| Compound | Space group | Case | Theory | Result | experiment |
|---|---|---|---|---|---|
| Lu2ZrO5 | Cmcm | - | DD-RSH-CAM with spin-orbit coupling | calculated DD-RSH-CAM direct–fundamental gap difference Eg,dir − Eg 0.14 eV | - |
| TmPd5Si | P4/mmm, tetragonal | - | r2SCAN | formation enthalpy -0.89 eV per atom | - |
| Mg17InAl11 | Cm, monoclinic | - | r2SCAN | formation enthalpy -0.02 eV per atom | - |
| Sc2Ni2Sn | P4/mbm, tetragonal | - | r2SCAN | total magnetic moment per atom 0.00 μB per atom | - |
| Cr15Ta16O84(SO4) | R3m | - | r2SCAN+rVV10 | volume per atom 13.9 Å3/atom | - |
| Rb2SbBr5 | I4mm, tetragonal | - | r2SCAN+rVV10 | total magnetic moment per atom 0.00 μB per atom | - |
| Sm2RhGe3 | Fmmm | (102) surface | r2SCAN | surface energy 1.08 J m-2 | - |
| InGaAlSb3 | Imm2, orthorhombic | (100)-oriented surface | r2SCAN+rVV10 | surface energy 0.65 J m-2 | - |
| Sc2GeTe | R-3m, rhombohedral | - | r2SCAN+rVV10 | total magnetic moment per atom 0.00 μB per atom | - |
| HfTi2P | Cmcm | - | r2SCAN | volume per atom 16.6 Å3/atom | - |
| Mg3Rh4Sn | Im-3m, cubic | - | r2SCAN | total magnetic moment per atom 0.00 μB per atom | - |
| BiAsTeSe2 | R3m | - | Slack's formula on r2SCAN+rVV10's elastic constants | lattice thermal conductivity at 300 K from the Slack model 4.1 W/mK | - |
| pyrochlore Lu2Ti2O7 | - | - | r2SCAN | mass density 7.41 g/cm³; energy relative to competing phases 19 meV per atom; atomisation energy per atom 7.04 eV per atom | density = 7290 kg/m³ |
| wurtzite CdTe | - | Si_i center | r2SCAN, against HSE06's band edges | position of the defect's donor level below E_CBM 0.43 eV; acceptor ionisation energy (EA − EV) 1.47 eV; depth ΔE of the deepest defect level from the closer of Ec and Ev 0.43 eV | - |
| LiReO2F4 | P-421m, tetragonal | (113)-oriented surface | r2SCAN+rVV10 | surface energy 0.25 J m-2 | - |
| AgCuAl2Se4 | I-42m, tetragonal | - | r2SCAN | total magnetic moment per atom 0.00 μB per atom | - |
| orthorhombic GeS | Pnma, orthorhombic | - | HSE06 | calculated electronic band gap 1.69 eV | band gap = 1.6 eV |
| Ni2PtSi | I4/mcm, tetragonal | - | r2SCAN | mass density 11.83 g/cm³; energy relative to competing phases 19 meV per atom; atomisation energy per atom 5.40 eV per atom; total density of states (TDOS) at EF 0.27 per eV per atom | - |
| chalcopyrite LiGaTe2 | I-42d, tetragonal | - | an optimally tuned hybrid with spin-orbit coupling | calculated electronic band gap 2.60 eV | band gap = 2.41 eV (chalcopyrite, single crystal, 298 K) |
| Sr3PbNiO6 | R-3c, rhombohedral | - | HSE06 | calculated electronic band gap 3.78 eV | - |
| rocksalt EuO | - | (311)-oriented surface | r2SCAN+rVV10 | workfunction 2.51 eV | EuO (Fm-3m): work function = 1.8 eV |
| Rh4GaSi3 | Pm, monoclinic | - | r2SCAN, from the Fermi surface | average Drude plasma frequency 2.75 eV | - |
| ordered GeTe0.75Se0.25 | P2/c, monoclinic | - | r2SCAN+rVV10 | mass density 6.04 g/cm³; energy relative to competing phases 60 meV per atom; atomisation energy per atom 3.36 eV per atom | - |
| SrCr10O15 | Cmce, orthorhombic | - | r2SCAN | bulk modulus 174 GPa | - |